With RPBE, we obtain for L12 TiPd3 [Pm-3m] (remark: doubtful) a D(E) averaged from about 0.2 eV below to about 0.2 eV above E_F of 0.387 states/eV per atom.